Simulation summary

isolated Mg adatom at a close-packed step edge of Cu(100) by transition-state theory on r2SCAN+rVV10 (remark: this method missed its lab check on barriers) -> rate per path of hopping along the step's foot (25 °C) 1.3e+09 s⁻¹, rate per path of hopping along the step's foot (100 °C) 6.3e+09 s⁻¹, rate per path of hopping along the step's foot (250 °C) 3.9e+10 s⁻¹, rate per path of hopping along the step's foot (400 °C) 1.1e+11 s⁻¹